DFT results

Nb4MoGe3 (I4/mcm); HSE; energy of formation: -0.55 eV per atom
Sr<sub>3</sub>Ca<sub>3</sub>Zn<sub>2</sub> (Pmmm, #47); r²SCAN; energy of formation: -0.09 eV per atom